Computed values

compound & system & theory & remark & result \\
\hline
amorphous InGaZnO4 quenched at 270 K/ps & O atom (bonded to 2 In, 1 Ga and 1 Zn; 3.38 Å from the defect) at an O vacancy (charge +2; the missing O was bonded to 1 In, 1 Ga and 1 Zn; nearest metals Zn at 2.1 Å, In at 2.5 Å, Ga at 3.0 Å, Ga at 3.1 Å and Ga at 3.5 Å) & LAK on r2SCAN geometries & such values missed their lab check; a learned potential made the glass & quadrupole coupling C_Q of ¹⁷O -3.46 MHz \\
α-quartz silicon(IV) oxide & V_O–Al_Si complex, charge -1, atom: Si with 3 O at 1.66 to 1.67 Å and 1 Al at 2.51 Å, 1.4 Å from the defect & HSE06 ΔSCF on r2SCAN geometries & such values missed their lab check; the frozen core may make Si's shifts 10 to 20% too large & core-level Si 2p binding-energy shift (relative to the perfect crystal) -2.25 eV \\